PbSrH2O2ClBr [P3m1], [11-20] axis strained uniaxially by +0.8% | B1WC | calculated smallest direct gap 4.747 eV
SrGaAlSe4 (strontium gallium aluminum selenide) [P4/nbm] | HSE06 | calculated smallest direct gap 3.080 eV
wurtzite cadmium selenide [P63mc], +2.25% shear, axes [0001] and [11-20] | HSE06 | calculated smallest direct gap 1.503 eV | hole mass (harmonic mean over directions) 0.300 m_e | energy relative to the unstrained cell 0.641 meV/atom | shear stress 0.315 GPa [experiment: unstrained CdSe (P63mc): band gap = 1.7 eV (300 K), hole mass = 0.6 m_e (density-of-states)]
Ru2Ge3 (ruthenium germanide) [R-3c], (10-10)-plane biaxial strain: +1% | LDA (remark: doubtful: the gap is so narrow that the bands may be crossed or inverted) | calculated smallest direct gap 0.269 eV [experiment: unstrained Ru2Ge3 (high-temperature, P-4c2): band gap = 0.34 eV (thermal gap)]